DFT results

Calculations on SiGeO4 in I-4 with r²SCAN yield a mean electron effective mass of 0.54 electron masses.
Calculations on MgZn7Te8 in I-42m with r²SCAN yield a mean electron effective mass of 0.12 electron masses.
Calculations on Sc3Al2N5 in I-4m2 (on the lattice of Sc3Ga2N5) with r²SCAN yield a mean electron effective mass of 0.91 electron masses.
With SG4, we obtain for Ag3AlGa2S6 in P31c (+0.8% strain applied along the [11-20] axis) (remark: doubtful) a mean electron effective mass of 0.35 electron masses.
With PBEsol, we obtain for Zn4HfGeO8 in C2/m a mean electron effective mass of 0.27 electron masses.
Calculations on C4O2S4 in P2_1/c with LDA yield a mean electron effective mass of 1.73 electron masses.
With r²SCAN, we obtain for NaAl2TaO6 in R-3 (remark: doubtful) a mean electron effective mass of 1.95 electron masses.
With HLE17, we obtain for Ag3SO4F in P-43m (-3.6% biaxial strain in the (001) plane, other dimensions held) a mean electron effective mass of 0.50 electron masses.
Calculations on Li2SiWO6 in R3 with MS2 yield a mean electron effective mass of 1.38 electron masses.
With rev-vdW-DF2, we obtain for magnesium metagermanate in Pbca a mean electron effective mass of 0.37 electron masses.
With r²SCAN, we obtain for Cd2ZnC10N4O8H14Cl4 in P-1 (remark: doubtful) a mean electron effective mass of 6.54 electron masses.
Calculations on C6H11NO2 in Pna2_1 with HSE06+D3 yield a mean electron effective mass of 1.67 electron masses.
Calculations on TlH2N in P2_1/m ((001)-plane biaxial strain: +1.5%) with r2SCAN-L (remark: doubtful: a label or description may not fit the structure that was computed) yield a mean electron effective mass of 0.36 electron masses.
With PBEsol, we obtain for Ti3Ni3PtP4 in Cm a mean electron effective mass of 1.94 electron masses.
Calculations on MgBeCd4Se6 in P3m1 with r²SCAN yield a mean electron effective mass of 0.14 electron masses.
With AK13, we obtain for Na2BeGeP2 in P3m1 (remark: doubtful) a mean electron effective mass of 0.58 electron masses.